Calculated properties

r2SCAN+U gives NiNb2O6 (nickel(II) niobate) (P-1, No. 2) a formation energy per atom of -2.57 eV atom⁻¹.

r2SCAN predicts that SrCa3Ag4 (Pmm2, No. 25) has a formation energy per atom of -0.29 eV atom⁻¹.